crystal & space group & case & theory & result \\
\hline
Nb2WCo4Ag & Pmmm & - & PET-OMat-S (machine-learned potential) & formation enthalpy 0.2 eV per atom \\
tetragonal RuFeCoGa & #111 & - & r2SCAN & magnetic moment per atom 1.2 μB/atom \\
rhombohedral SnSb$_{2}$Te$_{4}$ & #166 & +0.75% strain applied along the [1$\bar{1}$00] axis & rev-vdW-DF2 & strain energy 0.282 meV atom⁻¹; uniaxial stress (tension positive) 0.382 GPa \\
trigonal CsNaTeSe & #156 & - & HSE06 & mass density 3.683 g cm⁻³; average nearest-neighbor distance ⟨d$_{NN}$⟩ 3.007 Å; unit-cell parameter a 5.168 Å; c-axis lattice parameter 7.065 Å; mean bond length between the Na site and its 6 nearest neighbours 3.250 Å \\
Ta2PtSi2 & Immm & - & OFR2 & atomic volume 15 Å3/atom \\
IrTl2SbO8 & Cmmm & - & r2SCAN & magnetic moment per atom 0.2 μB/atom \\
monoclinic La$_{2}$Ni$_{4}$Sb$_{2}$CN & #12 & -0.75% strain applied along the [010] axis & r2SCAN & mean density of states in a window of roughly ±0.2 eV centred on E$_{F}$ 0.677 states/eV per atom; strain energy 0.408 meV atom⁻¹; uniaxial stress (tension positive) -0.924 GPa \\
Cu4CdHgCl8 & Amm2 & on the lattice of Cu4CdHgBr8 & HSE06 & calculated minimum vertical band gap 1.961 eV \\
tetragonal SrTiO$_{3}$ & #87 & biaxially strained by -2% in the (001) plane & PET-OMAD-S (machine-learned potential) & strain energy 3.348 meV atom⁻¹; half-trace of the in-plane stress tensor (compression negative) -2.078 GPa \\
monoclinic Pb$_{2}$SiGe$_{2}$ & #8 & -1% strain applied along the [100] axis & PBEsol & calculated band gap 0.0 eV \\
tetragonal ordered AuMg$_{0.5}$Zn$_{0.5}$ & #123 & - & LDA & mean density of states in a window of roughly ±0.2 eV centred on E$_{F}$ 0.249 states/eV per atom; average v$_{F}$ 12.58 10⁵ m/s \\
hexagonal CaPdO$_{3}$ & #194 & 12 GPa & PBEsol & atomic volume 11 Å3/atom \\